DFT results

With DFT (r2SCAN), we obtain for Ag2 As1 S3 (space group Imm2) an interband ε2 at 3 eV of 4.5 and an interband ε2 at 5 eV of 6.1.
Calculations on NaC₃O₃N₃H₃Cl (space group P6₃/mmc) with DFT (r2SCAN) yield a heat of formation of -0.89 eV atom⁻¹.
With DFT (r2SCAN), we obtain for Mg2In3Ga2 (space group P-1) a shortest Ga–Ga bond length of 2.54 Å, a minimum In–Ga interatomic distance of 2.81 Å and a minimum Mg–Ga interatomic distance of 2.86 Å.
With r²SCAN shifted to the HSE06 gap+SOC, we obtain for Ba2 Ca1 Pb1 Se4 (space group P2/m) a long-wavelength refractive index of 2.54, an electronic dielectric constant of 6.46, a refractive index at a wavelength of 589 nm of 2.81, an optical birefringence (λ → ∞) of 0.054, an optical anisotropy Δn (589 nm) of 0.104 and a direct optical absorption onset E_onset at 1 μm⁻¹ of 2.56 eV.
Calculations on Mg1 Pt2 Si2 (space group C2/m) with DFT (r2SCAN) yield an absorption cross section per particle volume (C_abs/V) for a small sphere immersed in water, 400 to 700 nm of 15 μm²/μm³ and an absorption cross section per particle volume (C_abs/V) for a small sphere immersed in water, 700 to 1350 nm of 6.1 μm²/μm³.
With DFT (r2SCAN), we obtain for Gd1 Ni1 (space group Cmcm) a R at λ = 450 nm of 53 %, a R at λ = 550 nm of 55 %, a R at λ = 633 nm of 57 % and a R at λ = 650 nm of 57 %.
With DFT (r2SCAN), we obtain for Ni5PdZn6 (space group Cmmm) a heat of formation of -0.29 eV atom⁻¹.
Calculations on Mg3 Ni2 Tb2 (space group Cmmm) with DFT (r2SCAN) yield a Tb 5d partial density of states at the Fermi level per eV per Tb atom of 0.88 and a Ni 3d partial density of states at the Fermi level per eV per Ni atom of 0.48.
Calculations on Ga2 Hf1 Ir1 (space group Cmcm) with DFT (r2SCAN) yield a L* of 76, a CIELAB a* (+ red, − green) of 4, a b* of 3 and a C* (CIELAB color) of 5.
With r²SCAN+rVV10, we obtain for C₁₁H₁₆O₂S₅ (space group P2₁) a volume per atom of 10.6 A^3/atom.
Calculations on Br2 Cl5 Pb2 Rb3 (space group I4/mmm) with r²SCAN+rVV10 shifted to the HSE06 gap yield a long-wavelength refractive index of 1.85, an electronic dielectric constant of 3.43, a refractive index at a wavelength of 589 nm of 1.94, an optical birefringence (λ → ∞) of 0.017, an optical anisotropy Δn (589 nm) of 0.005 and a reciprocal dispersive power of 12.
With r²SCAN shifted to the HSE06 gap, we obtain for F6 Ga1 Sc1 (space group Fm3̄m) a direct optical absorption onset E_onset at 10 μm⁻¹ of 9.43 eV, an α_dir(589 nm) of 0.00 per μm and a theoretical maximum power conversion efficiency of a 0.5 μm thick solar cell from direct absorption of 0.0 %.
With DFT (r2SCAN), we obtain for VCr3Al2C2 (space group P3m1) a V-site Vzz of 1.86 ×10²¹ V/m², a V quadrupolar asymmetry parameter ηQ of 0.33, a magnitude of e²qQ/h at the V site of 2.33 MHz and a frequency of the uppermost V NQR line of 0.495 MHz.
Calculations on Nb1 Ta14 Zr1 (space group Cmmm) with DFT (r2SCAN) yield a real permittivity ε′ at 633 nm of -5.7 and an ε″(633 nm) of 6.6.
With DFT (r2SCAN), we obtain for Mn1 Ni5 Sb1 (space group P4/mmm) a ⟨q_Bader⟩(Mn) of 0.70 e, a ⟨q_Bader⟩(Ni) of -0.18 e and a ⟨q_Bader⟩(Sb) of 0.22 e.
With DFT (r2SCAN), we obtain for NbNi9Si2 (space group P4/mmm) a real permittivity ε′ at 633 nm of -5.3 and an ε″(633 nm) of 30.
Calculations on helvine (Be₃Mn₄Si₃O₁₂S) with hybrid DFT (HSE06) yield a calculated smallest valence-to-conduction band separation at the same k-point of 4.77 eV.
With DFT (r2SCAN), we obtain for Rh6 Se8 Sr1 (space group R3̄) an absorption cross section per particle volume (C_abs/V) for a small sphere immersed in water, 400 to 700 nm of 18 μm²/μm³ and an absorption cross section per particle volume (C_abs/V) for a small sphere immersed in water, 700 to 1350 nm of 5.5 μm²/μm³.
With DFT (r2SCAN), we obtain for Ga2 P1 Pd6 (space group P6̄2m) a minimum Pd–P interatomic distance of 2.39 Å and a minimum Pd–Ga interatomic distance of 2.55 Å.
With DFT (r2SCAN), we obtain for Co1 Ga4 Rh2 Y1 (space group R3̄m) an Y-site Vzz of 2.03 ×10²¹ V/m², an Y quadrupolar asymmetry parameter ηQ of 0.06, a Co-site Vzz of -0.69 ×10²¹ V/m², a Co quadrupolar asymmetry parameter ηQ of 0.73, a magnitude of e²qQ/h at the Co site of 7.02 MHz and a frequency of the uppermost Co NQR line of 1.42 MHz.
Calculations on N2 Nb1 Ti4 (space group R3̄m) with DFT (r2SCAN) yield a logarithmic volume derivative of the magnetic moment of 1.33 and a bulk modulus (K) of 180 GPa.
With DFT (r2SCAN), we obtain for Gd1 Pa1 Ru2 (space group P4/mmm) a minimum Pa–Ru interatomic distance of 2.83 Å and a minimum Gd–Ru interatomic distance of 3.14 Å.
Calculations on bridgmanite (MgSiO3) (space group Pnma) with DFT (r2SCAN) yield a ⟨q_Bader⟩(Mg) of 1.77 e, a ⟨q_Bader⟩(Si) of 3.34 e and a ⟨q_Bader⟩(O) of -1.70 e.
With r²SCAN+rVV10, we obtain for Br5 Ga1 Rb4 (space group I4) a volume per atom of 38.2 A^3/atom.